First-principles data

Compound & Symmetry & Method & Mean atomic volume [Å^3/atom] \\
\hline
KCsLi2S2 & P4mm & r2SCAN meta-GGA & 24.5 \\